Computed values

Within PBEsol, harmonic, ThNi3Zn2 (P6/mmm) (element: Zn) is found to have a lowest non-acoustic phonon frequency at Γ using the PBEsol functional (negative values denote imaginary modes) of -52 cm⁻¹, a highest zone-centre vibrational frequency in PBEsol neglecting LO–TO splitting of 303 cm⁻¹, a PBEsol frequency of the softest cell-doubling mode (negative values denote imaginary modes) of -30 cm⁻¹, a GGA-PBEsol frequency of the leading phonon instability (negative, 0 if absent) of -52 cm⁻¹ and a maximum lattice vibrational frequency at the PBEsol level of 316 cm⁻¹.
Within vdW-DF-cx, rock salt SnSb (Fm-3m, cubic) is found to have a mass per unit volume of 7.02 g cm⁻³, an energy relative to competing phases of 3 meV/atom and a Fermi-level density of states of 0.44 per eV per atom. In experiments on it, the density is 6.94 g/cm³ (B1).
Within DFT-r2SCAN, RaBaNb₂O₇ (Cmc2₁, orthorhombic) is found to have a mass per unit volume of 6.53 g cm⁻³, an energy relative to competing phases of 16 meV/atom and a cohesive energy of 6.43 eV atom⁻¹.
Within DFT-r2SCAN, RbCuBeSe₂ (I-4m2, tetragonal) is found to have a cell volume per atom of 21.6 Å^3/atom.
Within DFT-r2SCAN, Li₇Si₂ (P-3m1, trigonal) is found to have a formation enthalpy of -0.24 eV atom⁻¹.
CsNaTe (Pnma) was studied in r2SCAN+rVV10, where its cell volume per atom equals 37.8 Å^3/atom.
BeSi₂CN₂ (Cm, monoclinic) was studied in DFT-r2SCAN, where its formation enthalpy equals -0.92 eV atom⁻¹.
Li₂PdH₃ (Immm, orthorhombic) was studied in DFT-r2SCAN, where its mass per unit volume equals 3.74 g cm⁻³, its cohesive energy equals 2.78 eV atom⁻¹ and its Fermi-level density of states equals 0.12 per eV per atom.